Computed values

crystal	symmetry	case	method	remark	result
rhombohedral Nb2V3Mo2	R-3m	-	DFT-r2SCAN	-	density of states within about 0.2 eV of the Fermi energy 1.134 states/eV per atom
cubic NiCuGaAl	F-43m	-	DFT (LDA)	-	density of states within about 0.2 eV of the Fermi energy 0.220 states/eV per atom; average electron speed at the Fermi level 10.89 10⁵ m/s
monoclinic CrMoFe2As4	Pm	-	DFT-PBEsol	-	density of states within about 0.2 eV of the Fermi energy 0.645 states/eV per atom; DOS spin polarization near EF -55.74 %; largest single-site spin moment (m_max) 1.620 μ_B
Au2In4Bi	I4mm	-	DFT (LDA)	-	density of states within about 0.2 eV of the Fermi energy 0.393 states/eV per atom
tetragonal Mg2Pt2ZnIn	P-4m2	-	DFT-r2SCAN	-	density of states within about 0.2 eV of the Fermi energy 0.395 states/eV per atom
rhombohedral Mo5Al2C3	R-3m	-	DFT-r2SCAN	-	density of states within about 0.2 eV of the Fermi energy 0.645 states/eV per atom
rhombohedral Pt2NiRu3	R3m	-	DFT-HSE06	-	density of states within about 0.2 eV of the Fermi energy 0.788 states/eV per atom
Ge3Si3C4	R3m	at 2 GPa	rev-vdW-DF2	-	density of states within about 0.2 eV of the Fermi energy 0.215 states/eV per atom
hexagonal vanadium monoselenide	P63/mmc	+2.4% uniaxial strain along [1-100], other dimensions held	DFT-PBEsol	not the ground state	density of states within about 0.2 eV of the Fermi energy 0.904 states/eV per atom; average electron speed at the Fermi level 2.207 10⁵ m/s; DOS spin polarization near EF 51.11 %; largest single-site spin moment (m_max) 1.810 μ_B; strain-induced change in total energy 2.973 meV atom⁻¹; uniaxial normal stress (compression negative) 2.765 GPa
tetragonal Sr5Ag	P4/mmm	+1% biaxial strain in the (100) plane	r2SCAN+SOC	-	density of states within about 0.2 eV of the Fermi energy 1.100 states/eV per atom
TiNiAgAl	F-43m	-	DFT (LDA)	-	density of states within about 0.2 eV of the Fermi energy 0.504 states/eV per atom; average electron speed at the Fermi level 2.189 10⁵ m/s
HfNbPtS6	P3m1	-1.5% biaxial strain in the (0001) plane	r2SCAN+rVV10	-	density of states within about 0.2 eV of the Fermi energy 0.259 states/eV per atom
hexagonal Hf2CAs	P63/mmc	+2% biaxial strain in the (0001) plane, other dimensions held	DFT-r2SCAN	-	density of states within about 0.2 eV of the Fermi energy 0.413 states/eV per atom; strain-induced change in total energy 15.33 meV atom⁻¹; average in-plane normal stress (+ tensile, − compressive) 7.381 GPa
tetragonal cupric oxide	P42/mmc	+4.5% shear strain between [001] and [100]	LAK	-	density of states within about 0.2 eV of the Fermi energy 0.539 states/eV per atom; average electron speed at the Fermi level 3.018 10⁵ m/s
tetragonal UNi2P2	I4/mmm	+1.5% uniaxial strain along [110]	PBEsol+SOC	-	density of states within about 0.2 eV of the Fermi energy 1.339 states/eV per atom; largest single-site spin moment (m_max) 1.228 μ_B; largest orbital moment magnitude on any atom 1.471 μ_B
Ta2N	P-31m	+1.2% uniaxial strain along [1-100]	DFT (LDA)	-	density of states within about 0.2 eV of the Fermi energy 0.362 states/eV per atom
rhombohedral Ca2Rh3Zn	R-3m	+2% uniaxial strain along [0001], other dimensions held	SOGGA	-	density of states within about 0.2 eV of the Fermi energy 0.977 states/eV per atom; strain-induced change in total energy 3.943 meV atom⁻¹; uniaxial normal stress (compression negative) 3.761 GPa
orthorhombic YSn3	Cmcm	at 2 GPa	optB88-vdW	-	density of states within about 0.2 eV of the Fermi energy 0.384 states/eV per atom
rhombohedral Bi2RuAlO6	R-3m	on the lattice of Bi2RuFeO6	DFT-PBEsol	-	density of states within about 0.2 eV of the Fermi energy 0.328 states/eV per atom; DOS spin polarization near EF -89.86 %; largest single-site spin moment (m_max) 0.771 μ_B
cubic LaZn	Pm-3m	-	DFT-r2SCAN	-	density of states within about 0.2 eV of the Fermi energy 1.016 states/eV per atom; average electron speed at the Fermi level 3.999 10⁵ m/s
monoclinic AlBPSb	Pm	-	DFT-PBEsol	-	density of states within about 0.2 eV of the Fermi energy 0.136 states/eV per atom
Ni2Pt7	Fmmm	-	DFT-HSE06	-	density of states within about 0.2 eV of the Fermi energy 0.477 states/eV per atom; DOS spin polarization near EF -4.14 %; largest single-site spin moment (m_max) 1.412 μ_B
monoclinic Mn2PdNi3	P2/m	-	DFT-PBEsol	-	density of states within about 0.2 eV of the Fermi energy 0.884 states/eV per atom; DOS spin polarization near EF -5.44 %; largest single-site spin moment (m_max) 3.419 μ_B
tetragonal Fe7AlN2	P4/mmm	on the lattice of Fe7InN2	DFT-PBEsol	-	density of states within about 0.2 eV of the Fermi energy 1.169 states/eV per atom; DOS spin polarization near EF -41.63 %; largest single-site spin moment (m_max) 2.961 μ_B; magnetocrystalline anisotropy energy (MAE, easy axis positive) -0.010 meV atom⁻¹; uniaxial magnetocrystalline anisotropy constant Ku (positive for easy axis) -0.151 MJ/m³; orbital magnetic moment of the most magnetic element 0.051 μ_B